Within r2SCAN, Ti2HfPb3O9 in Cmmm, #65 (P = 4 GPa) is found to have a largest Ti–ligand distance in the first coordination shell of 1.999 angstrom and a relative volume change of -2.113 %.

Pb3ZrTi2O9 in Pmm2 (-1% biaxial strain in the (001) plane) was studied in PBEsol, where its largest Ti–ligand distance in the first coordination shell equals 2.001 angstrom and its lattice strain Δd/d_0 of the (001) planes equals 2.250 %.

TiGe2O6 in C2, #5 (ε_biax = +2.25% in the (001) plane) was studied in PBEsol, where its largest Ti–ligand distance in the first coordination shell equals 1.809 angstrom and its lattice strain Δd/d_0 of the (001) planes equals -0.763 %.

VTiGe4 in F222, #22 (under uniaxial strain of +1.6% in the [100] direction) was studied in PBE, where its largest Ti–ligand distance in the first coordination shell equals 2.912 angstrom and its average transverse strain equals -0.276 %.

Ti3HfSi2Ge2 in Pm, #6 (under uniaxial strain of -1.2% in the [100] direction) was studied in PBE, where its largest Ti–ligand distance in the first coordination shell equals 2.943 angstrom and its average transverse strain equals 0.291 %.

Within r2SCAN, Ti3W3Ir2 in Pmm2 (+2.4% biaxial strain in the (001) plane) is found to have a largest Ti–ligand distance in the first coordination shell of 3.150 angstrom and a lattice strain Δd/d_0 of the (001) planes of -1.363 %.

Ti2LaKO6 in Amm2, #38 (under uniaxial strain of +2% in the [001] direction) was studied in PBE, where its largest Ti–ligand distance in the first coordination shell equals 2.151 angstrom and its average transverse strain equals -0.247 %.

Within PBE, VTiW2O8 in Pmmm, #47 (ε_biax = +3% in the (001) plane) (remark: doubtful) is found to have a largest Ti–ligand distance in the first coordination shell of 2.037 angstrom and a lattice strain Δd/d_0 of the (001) planes of -1.248 %.

Within PBE, Ti2SeS in Imm2 (+0.75% biaxial strain in the (100) plane) is found to have a largest Ti–ligand distance in the first coordination shell of 2.580 angstrom and a lattice strain Δd/d_0 of the (100) planes of -0.554 %.

Within r2SCAN, Ba3Ti2ZrO9 in Cmmm (-1.6% biaxial strain in the (001) plane) is found to have a largest Ti–ligand distance in the first coordination shell of 2.067 angstrom and a lattice strain Δd/d_0 of the (001) planes of 1.083 %.

Within r2SCAN, MoWTi2C4 in C2/m, #12 (ε_biax = +1% in the (001) plane) is found to have a largest Ti–ligand distance in the first coordination shell of 2.184 angstrom and a lattice strain Δd/d_0 of the (001) planes of -0.504 %.

Within PBE, TiSiC2 in Cm, #8 (P = 2 GPa) is found to have a largest Ti–ligand distance in the first coordination shell of 2.073 angstrom and a relative volume change of -1.087 %.

Within r2SCAN, ordered Zr0.5Ti0.5N in C2/m, #12 (under uniaxial strain of -4.5% in the [001] direction) is found to have a largest Ti–ligand distance in the first coordination shell of 2.238 angstrom and an average transverse strain of 1.234 %.

TiNa2O3 in C2/c, #15 (under uniaxial strain of +1% in the [001] direction) was studied in PBEsol, where its largest Ti–ligand distance in the first coordination shell equals 2.014 angstrom and its average transverse strain equals -0.114 %.

Within PBEsol, C54 TiSi2 in Fddd, #70 (under uniaxial strain of -2% in the [001] direction) is found to have a largest Ti–ligand distance in the first coordination shell of 2.752 angstrom and an average transverse strain of 0.308 %.

ordered Zr0.5Ti0.5O2 in Pmn2_1, #31 was studied in PBE, where its largest Ti–ligand distance in the first coordination shell equals 2.056 angstrom.